First-principles data

With r²SCAN, we obtain for rock-salt indium(III) phosphide a DOS near EF (about ±0.2 eV) of 0.495 states/eV per atom.

Calculations on VNbCN [R3m] with DFT-LDA yield a DOS near EF (about ±0.2 eV) of 0.422 states/eV per atom and a Fermi velocity averaged over the Fermi surface of 4.682 10⁵ m/s.

With GGA-PBE, we obtain for hcp zinc metal a DOS near EF (about ±0.2 eV) of 0.195 states/eV per atom and a Fermi velocity averaged over the Fermi surface of 14.63 10⁵ m/s.

With DFT-LDA, we obtain for SiTiC [Cmmm] a DOS near EF (about ±0.2 eV) of 0.531 states/eV per atom.

With DFT-LDA, we obtain for LaPd2Ge2 [I4/mmm] a DOS near EF (about ±0.2 eV) of 0.552 states/eV per atom.

With MS2, we obtain for α-elemental tin ((110) biaxial strain, ε = +1.5%) a DOS near EF (about ±0.2 eV) of 0.058 states/eV per atom.

Calculations on CuAl [R-3m] with r2SCAN+rVV10 yield a DOS near EF (about ±0.2 eV) of 0.294 states/eV per atom.

With WC, we obtain for WSiC2 [P-4m2] a DOS near EF (about ±0.2 eV) of 0.674 states/eV per atom and a Fermi velocity averaged over the Fermi surface of 4.072 10⁵ m/s.